Calculated properties

## threefold-coordinated Ga with a dangling bond, bonded to two As and one O, near the interface of Al2O3 on the Ga-terminated GaAs(001) surface, 0.8 Å into the GaAs from interface 1, the upper cation-terminated (001) face of GaAs against Al2O3, total charge +1, reaction: Ga-H + H on an anion → bare Ga + H2
DFT-r2SCAN results
remark: one path at one site in one model; not checked against measurements
initial state (IS) energy with the zero set at the noninteracting neutral dangling bond, gas-phase H2 and GaAs valence-band-edge hole: -1.14 eV
relative TS energy (reference: neutral dangling bond alone + H2 gas + hole at E_v of GaAs): -0.46 eV
E_FS relative to isolated DB⁰ + H2(g) + h⁺ at the GaAs VBM: -0.53 eV